{"compound": "In₂Se₃", "space_group": "Cc", "method": "DFT-r2SCAN", "net magnetic moment [μB/atom]": 0.0}
{"compound": "TaNSe", "space_group": "P2₁3", "method": "r2SCANh", "net magnetic moment [μB/atom]": 0.0}